Computed values

| crystal | symmetry | system | functional | remark | result | measured |
|---|---|---|---|---|---|---|
| YNi2Ge2 | I4/mmm | (100) surface, 8.1 Å film | r2SCAN | - | electronic density of states near the Fermi level (within about 0.2 eV) 0.628 states/eV per atom | - |
| Pt2Ge3 | Pnma | (001) slab, film 9.3 angstroms in thickness | r2SCAN | - | electronic density of states near the Fermi level (within about 0.2 eV) 0.305 states/eV per atom | - |
| tetragonal diiron arsenide | P4/nmm | - | PBEsol | - | electronic density of states near the Fermi level (within about 0.2 eV) 0.952 states/eV per atom; spin polarization near EF -71.39 %; maximum spin magnetic moment on a single atom 2.495 μ_B | ordered moment = 1.28 μB (Cu2Sb type, for Fe, site M(I)) |
| FeNiB2 | Pmn21 | (010) slab, film 10.2 angstroms in thickness | PBEsol | doubtful | electronic density of states near the Fermi level (within about 0.2 eV) 0.663 states/eV per atom | - |
| TiSi | Cmmm | (010) surface, 8.4 Å film | PBE | - | electronic density of states near the Fermi level (within about 0.2 eV) 0.892 states/eV per atom | - |
| Hf2Si | I4/mcm | (101) surface, 14.0 Å film | LDA | - | electronic density of states near the Fermi level (within about 0.2 eV) 0.587 states/eV per atom | - |
| WMo3N2 | Imm2 | (100) slab, film 8.4 angstroms in thickness | RPBE | doubtful | electronic density of states near the Fermi level (within about 0.2 eV) 0.567 states/eV per atom | - |
| barium monosilicide | Cmcm | (100) slab, film 9.9 angstroms in thickness | revPBE+D3(BJ) | - | electronic density of states near the Fermi level (within about 0.2 eV) 0.724 states/eV per atom | - |
| Ta2CS | R-3m | (11-20) surface, 8.1 Å film | PBEsol | - | electronic density of states near the Fermi level (within about 0.2 eV) 0.486 states/eV per atom | - |
| HfZrCN | P3m1 | (11-20) surface, 6.4 Å film | PBE | - | electronic density of states near the Fermi level (within about 0.2 eV) 0.518 states/eV per atom | - |
| TaMoN2 | P-3m1 | (10-10) slab, film 10.0 angstroms in thickness | PBE | - | electronic density of states near the Fermi level (within about 0.2 eV) 0.424 states/eV per atom | - |
| YNi2Si2 | I4/mmm | (100) slab, film 7.9 angstroms in thickness | r2SCAN | - | electronic density of states near the Fermi level (within about 0.2 eV) 0.623 states/eV per atom | - |
| AlBNAs | Cm | - | r2SCAN | - | electronic density of states near the Fermi level (within about 0.2 eV) 0.198 states/eV per atom; mean Fermi velocity ⟨vF⟩ 9.433 10⁵ m/s | - |
| ullmannite-type PdSbS | P213 | (001) surface, 9.4 Å film | PBE | - | electronic density of states near the Fermi level (within about 0.2 eV) 0.442 states/eV per atom | - |
| MoWSi4 | Cmmm | - | PBEsol | doubtful | electronic density of states near the Fermi level (within about 0.2 eV) 0.085 states/eV per atom | - |
| PtNiSi2 | Pmc21 | (010) slab, film 22.9 angstroms in thickness | LDA | - | electronic density of states near the Fermi level (within about 0.2 eV) 0.367 states/eV per atom | - |